Computed values

monoclinic Al1 In1 S1 Te1 [Pm, monoclinic], (001) biaxial strain, ε = -0.5% by HSE06 => calculated lowest direct band-gap energy E$_{dir}$ 1.964 eV
tetragonal Al1 Ga1 In2 Se4 [I-42m, tetragonal] by HSE06 => minimum optical phonon frequency ω$_{min}$ at the Γ point (imaginary modes negative) 30.68 cm^-1
trigonal Hf2 Se3 Te3 Ti1 [P3m1, trigonal], at a pressure of 0.5 GPa by rVV10 (remark: without LO-TO splitting) => highest Γ-point phonon frequency 249 cm^-1
rhombohedral Cd1 O6 Sn2 Sr1 [R3, rhombohedral] by LDA => formation enthalpy -2.15 eV per atom
tetragonal Ti1 V1 W1 [P4/nmm, tetragonal] by MACE-MPA-0 (machine-learned potential) => average volume per atom 15.6 Å^3/atom
VW3CN3 [P-6m2] by HSE06 (remark: doubtful: it includes the strain energy of another functional's geometry) => formation enthalpy -0.47 eV per atom
tetragonal Ge2 S8 Si1 Sn1 [P-4, tetragonal] by r2SCAN+D3(BJ)-ATM => minimum optical phonon frequency ω$_{min}$ at the Γ point (imaginary modes negative) 69.48 cm^-1, relative permittivity ε$_{r}$ (electronic contribution, averaged over directions) 5.346, direction-averaged n(0) 2.312, optical birefringence (extraordinary minus ordinary) 0.075
Ta2Nb2W4BC3 [Cm] by HSE06 => calculated bandgap 0.00 eV
cubic ordered In$_{0.75}$Al$_{0.25}$Bi [P-43m, cubic] by PET-OMat-S+D3(BJ) (machine-learned potential) (remark: metallic, and in good metals electrons carry most of the heat; the lattice part leaves out scattering by electrons, so may be too high) => direction-averaged lattice contribution to the thermal conductivity at 300 K 2.841 W/m-K, mean κ$_{lat}$ of the monoisotopic crystal at T = 300 K 2.842 W/m-K
AgInS2 [P-4m2] by LDA (remark: without LO-TO splitting) => highest Γ-point phonon frequency 299 cm^-1
GaY4N5 [Imm2] by M06-SX => calculated bandgap 2.65 eV
tetragonal Au1 Ba1 Sn1 Zn2 [I4mm, tetragonal] by r2SCAN+SOC => average volume per atom 24.0 Å^3/atom
hexagonal Au2 Sb1 Te1 [P-6m2, hexagonal] by WC => formation enthalpy 0.01 eV per atom
Na2ScGaS4 [I-4] by r2SCAN+D3(BJ) => average volume per atom 24.0 Å^3/atom
HfV2Rh9 [P-3m1], -0.8% biaxial strain in the (0001) plane by MACE-MPA-0 (machine-learned potential) => energy difference ΔE with respect to the unstrained lattice 3.003 meV/atom, mean in-plane normal stress in the tension-positive convention -4.255 GPa
cubic Be2 H6 Ru1 [Fm-3m, cubic] by PBEsol => calculated lowest direct band-gap energy E$_{dir}$ 2.767 eV
trigonal Br6 Ga1 Ge1 Rb1 [P312, trigonal] by PBEsol => lattice parameter a 6.918 angstrom, unit-cell parameter c 7.565 angstrom, ρ 3.746 g/cm^3, avg. NN distance r$_{NN}$ 2.666 angstrom, average distance d$_{avg}$ from Br to the 2 nearest atoms 2.662 angstrom
cubic Al1 Cu1 Ir1 Pd1 [F-43m, cubic], uniaxial strain ε = -0.5% along [110] by HSE06 (remark: without LO-TO splitting) => highest Γ-point phonon frequency 296 cm^-1
hexagonal In1 S2 Ta1 [P-6m2, hexagonal], uniaxial strain ε = +1.2% along [0001] by r2SCAN => N(E) within ~0.2 eV of E$_{F}$ 0.352 states/eV per atom, Fermi-surface average of v$_{F}$ 5.390 10⁵ m/s, direction-averaged ω$_{p}$ 3.875 eV, intraband plasma energy for polarisation parallel to the basal plane 4.265 eV, unscreened plasma frequency along c 2.943 eV, bulk resistivity × MFP, directional mean 21.15 10⁻¹⁶ Ω m²
HfMoPt4 [Pmmm] by PET-MAD-S 1.6 (machine-learned potential) => VRH shear modulus G 100.5 GPa, E$_{Hill}$ 261.2 GPa, ν$_{VRH}$ 0.299, longitudinal wave speed c$_{L}$ in a polycrystal 4.376 km/s, aggregate shear-wave velocity V$_{S}$ 2.344 km/s, Debye characteristic temperature from elastic data 309.6 K
K2H2Te [C2/c] by HSE06 => calculated bandgap 4.11 eV
tetragonal Fe1 Nb1 Pt2 [P4/mmm, tetragonal] by PET-OMat-S (machine-learned potential) => bulk modulus B$_{0}$ 159 GPa
Ir2CuAl [P4/mmm] by LAK => average volume per atom 13.5 Å^3/atom
SrTiPt2Al [I-4m2] by HSE06 (remark: without LO-TO splitting) => highest Γ-point phonon frequency 308 cm^-1
Ti2VGe6 [C222] by PET-MAD-S 1.6 (machine-learned potential) => formation enthalpy -0.30 eV per atom
orthorhombic As3 Co1 Ni3 Pd2 [Amm2, orthorhombic] by PBEsol => longitudinal wave speed c$_{L}$ in a polycrystal 4.971 km/s, aggregate shear-wave velocity V$_{S}$ 2.003 km/s, Debye characteristic temperature from elastic data 288.1 K
monoclinic Al1 La1 S1 Se1 [Pm, monoclinic] by TPSS => formation enthalpy -1.45 eV per atom
tetragonal Pd1 Pt1 Ti1 Zn1 [I-4m2, tetragonal], keeping the ScPtPdZn lattice by PBEsol => basal-plane resistivity due to electron-phonon scattering at 300 K 62.12 μΩ·cm, phonon-limited electrical resistivity ρ$_{c}$ at 300 K 63.52 μΩ·cm, dimensionless electron–phonon coupling λ$_{el}$-ph 0.258, electron mean free path at 300 K 5.566 nm
SrZnAsH [P3m1] by HSE06 => calculated bandgap 2.07 eV
tetragonal Hf1 In1 Zr1 [P4/nmm, tetragonal] by LDA (VWN) => N(E) within ~0.2 eV of E$_{F}$ 0.932 states/eV per atom
AlInGa2S4Se2 [P1], +2.4% uniaxial strain along [010] by r2SCAN => average volume per atom 24.4 Å^3/atom
hexagonal Au1 C2 Hf4 Si1 [P-6m2, hexagonal] by r2SCAN+SOC => average volume per atom 15.9 Å^3/atom